Calculated properties

the aqueous conversion of [Te(HO2)(OH)3] (seesaw, singlet, ligand bound by 1 O, protonated at O) to [Te(HO2)(OH)3(H2O)] (square pyramidal, singlet, ligand bound by 1 O, protonated at O), balanced by liquid water; ligand, in any protonation state: peroxide by ωB97M-V/SMD//B3LYP-D4 with no outer waters (remark: not checked against measurements) → standard ΔG at 25 °C 10.2 kJ mol⁻¹
aqueous conversion of [TaO(C7H4O3)(OH)2(H2O)]⁻ (distorted octahedral, singlet, ligand bound by 1 carboxyl O and 1 phenolic O) to [Ta(C7H4O3)(OH)4]⁻ (octahedral, singlet, ligand bound by 1 carboxyl O and 1 phenolic O), balanced by liquid water; ligand, in any protonation state: salicylate by r2SCAN-D4/SMD//B3LYP-D4 with no outer waters (remark: not checked against measurements) → standard ΔG at 25 °C -2.6 kJ mol⁻¹
the aqueous conversion of [Zr(C6H5O7)(OH)2(H2O)2]⁻ (capped octahedral, singlet, ligand bound by 1 alcohol O and 2 carboxyl O, protonated at carboxyl O) to [Zr(C6H6O7)(OH)3]⁻ (octahedral, singlet, ligand bound by 1 alcohol OH and 2 carboxyl O, protonated at carboxyl O and coordinated alcohol O), balanced by liquid water; ligand, in any protonation state: citrate by PBE0-D3(BJ)/SMD//B3LYP-D4 with no outer waters (remark: not checked against measurements) → standard ΔG at 25 °C -6.6 kJ mol⁻¹
aqueous conversion of [Zn(C3H4N2)2(OH)(H2O)2]⁺ (trigonal bipyramidal, singlet, ligand bound by 2 ring N, protonated at ring N ×2) to [Zn(C3H4N2)2(OH)(H2O)]⁺ (tetrahedral, singlet, ligand bound by 2 ring N, protonated at ring N ×2), balanced by liquid water; ligand, in any protonation state: pyrazole by ωB97M-V/SMD//B3LYP-D4 with no outer waters (remark: not checked against measurements) → standard ΔG at 25 °C -5.6 kJ mol⁻¹
aqueous conversion of [Bi(C2H7O7P2)(H2O)7]²⁺ (dodecahedral, singlet, ligand bound by 1 phosphoryl O, protonated at alcohol O and phosphoryl O ×3) to [Bi(C2H7O7P2)(H2O)5]²⁺ (capped trigonal prismatic, singlet, ligand bound by 2 phosphoryl O, protonated at alcohol O and phosphoryl O ×3), balanced by liquid water; ligand, in any protonation state: 1-hydroxyethane-1,1-diphosphonate by r2SCAN-D4/SMD//B3LYP-D4 with no outer waters (remark: not checked against measurements) → standard ΔG at 25 °C 3.7 kJ mol⁻¹
aqueous conversion of [Ag(C2H4NO2)2]⁻ (distorted T-shaped, singlet, ligand bound by 2 amine N and 1 carboxyl O) to [Ag(C2H4NO2)2]⁻ (seesaw, singlet, ligand bound by 2 amine N and 2 carboxyl O), ligand, in any protonation state: glycinate by ωB97M-V/SMD//B3LYP-D4 with no outer waters (remark: not checked against measurements) → standard ΔG at 25 °C 1.8 kJ mol⁻¹
aqueous conversion of [Co(C7H3NO4)(H2O)3] (distorted octahedral, quartet, ligand bound by 2 carboxyl O and 1 ring N) to [Co(C7H3NO4)(H2O)2] (trigonal bipyramidal, quartet, ligand bound by 2 carboxyl O and 1 ring N), balanced by liquid water; ligand, in any protonation state: dipicolinate by LC-ωPBE-D3(BJ)/SMD//B3LYP-D4 with no outer waters (remark: not checked against measurements) → standard ΔG at 25 °C 10.2 kJ mol⁻¹
the aqueous conversion of [Ta(C6H4O2)2(OH)2]⁻ (distorted octahedral, singlet, ligand bound by 4 phenolic O) to [Ta(C6H4O2)(C6H5O2)(OH)3]⁻ (octahedral, singlet, ligand bound by 3 phenolic O, protonated at phenolic O), balanced by liquid water; ligand, in any protonation state: catecholate by LC-ωPBE-D3(BJ)/SMD//B3LYP-D4 with no outer waters (remark: not checked against measurements) → standard ΔG at 25 °C 26.6 kJ mol⁻¹
aqueous conversion of [Zn(C7H3NO4)(H2O)4] (octahedral, singlet, ligand bound by 1 carboxyl O and 1 ring N) to [Zn(C7H3NO4)(H2O)2] (trigonal bipyramidal, singlet, ligand bound by 2 carboxyl O and 1 ring N), balanced by liquid water; ligand, in any protonation state: dipicolinate by ωB97M-V/SMD//B3LYP-D4 with no outer waters (remark: not checked against measurements) → standard ΔG at 25 °C -18.6 kJ mol⁻¹
aqueous conversion of [Mo(HPO4)(H2O)5]⁺ (octahedral, quartet, ligand bound by 1 phosphoryl O, protonated at phosphoryl O) to [Mo(HPO4)(H2O)4]⁺ (octahedral, quartet, ligand bound by 2 phosphoryl O, protonated at phosphoryl O), balanced by liquid water; ligand, in any protonation state: phosphate by r2SCAN-D4/SMD//B3LYP-D4 with no outer waters (remark: not checked against measurements) → standard ΔG at 25 °C 16.1 kJ mol⁻¹
aqueous conversion of [Ta(C5H8NO4)(OH)4(H2O)] (octahedral, singlet, ligand bound by 1 carboxyl O, protonated at amine N) to [Ta(C5H8NO4)(OH)4] (octahedral, singlet, ligand bound by 2 carboxyl O, protonated at amine N), balanced by liquid water; ligand, in any protonation state: L-glutamate by LC-ωPBE-D3(BJ)/SMD//B3LYP-D4 with no outer waters (remark: not checked against measurements) → standard ΔG at 25 °C -19.5 kJ mol⁻¹
aqueous conversion of [Ce(C2H3O2)2(H2O)6]²⁺ (bicapped square antiprismatic, singlet, ligand bound by 4 carboxyl O) to [Ce(C2H3O2)2(H2O)5]²⁺ (capped square antiprismatic, singlet, ligand bound by 4 carboxyl O), balanced by liquid water; ligand, in any protonation state: acetate by PBE0-D3(BJ)/SMD//B3LYP-D4 with no outer waters (remark: not checked against measurements) → standard ΔG at 25 °C -13.1 kJ mol⁻¹